crystal; case; method; remark; forward energy barrier [eV]; reverse barrier [eV]; reaction energy [eV]
V_O defect in the interface region of a-SiO2 on a-InGaZnO4, interface model 2; 5.4 Å into the amorphous SiO2 from interface 1, total charge 0, reaction: Si-Si + H2 → Si-H + H-Si; RPBE; "one path at one site in one model; may include a change elsewhere in the stack; not checked against measurements"; 1.93; 2.35; -0.42